According to DFT (PBEsol), Mo3Ir [Pm-3n] has a heat of formation of -0.10 eV atom⁻¹.
According to DFT (PBEsol), ZrNb2Cd [P42/mmc] has a volume of 18.9 Å^3/atom.
At the PET-OMat-S (machine-learned potential) level, Cr4AsP [P4/nmm] (2 + 2 superlattice) (remark: not the ground state) shows a polycrystalline shear modulus in the Voigt-Reuss-Hill approximation of 61.93 GPa, a Young's modulus (Voigt–Reuss–Hill average) of 161.3 GPa, a polycrystalline Poisson's ratio ν (Hill average) of 0.302, a polycrystalline longitudinal elastic wave velocity vl of 6.070 km s⁻¹, a shear sound speed (polycrystalline) of 3.233 km s⁻¹ and a θD^el of 439.4 K.
At the SevenNet-l3i5 (machine-learned potential) level, ordered Ba0.5Sr0.5AuP [I-4m2] (1 + 1 superlattice) shows a volume of 25.3 Å^3/atom.
According to DFT (PBEsol), bct In has a DOS within ~0.4 eV of EF of 0.461 states/eV per atom, a C11 of 42.37 GPa, a C12 of 47.63 GPa, a C13 of 43.04 GPa, a C33 of 44.11 GPa and a C44 of 8.61 GPa. In the lab, it shows a C11 of 45.35 GPa (bct, single crystal, 300 K), a C12 of 40 GPa (single crystal), a C13 of 41.51 GPa (bct, single crystal, 300 K), a C33 of 45.2 GPa (body-centered tetragonal, single crystal, 298 K, adiabatic) and a C44 of 6.5 GPa (tetragonal, single crystal, 298 K, adiabatic).
According to PBEsol+DMFT, Ta6RhSb [Pm-3] (1 + 1 superlattice) has a largest screened d-shell local moment in the paramagnetic phase of 0.087 μ_B, a maximum equal-time d-shell moment of 1.314 μ_B and a mass enhancement m*/m of 1.018.
According to r2SCAN meta-GGA, TiS [P63/mmc] has a DOS within ~0.4 eV of EF of 0.615 states/eV per atom.
According to SevenNet-l3i5 (machine-learned potential), NaLaNiCuAs2 [P-6m2] (2 + 2 superlattice) has a polycrystalline shear modulus in the Voigt-Reuss-Hill approximation of 23.56 GPa, a Young's modulus (Voigt–Reuss–Hill average) of 60.07 GPa, a C11 of 116.2 GPa, a C12 of 53.17 GPa, a C13 of 27.42 GPa and a C33 of 36.34 GPa.
According to AM05, La2NiCuAs2 [P-6m2] has a DOS within ~0.4 eV of EF of 0.653 states/eV per atom.
According to DFT (PBEsol), PtGeSe [P213] has a computed band-gap energy of 0.62 eV.
At the SevenNet-l3i5 (machine-learned potential) level, CoPdMnNi [P3m1] (3 + 3 superlattice) shows a heat of formation of 0.10 eV atom⁻¹.
At the r2SCAN meta-GGA level, NbCo4Cu [F-43m] shows an a of 6.627 Å, a ρ of 8.950 g cm⁻³, an average nearest-neighbour interatomic distance of 2.477 Å and an average bond length from Nb to its 16 closest atoms of 2.778 Å.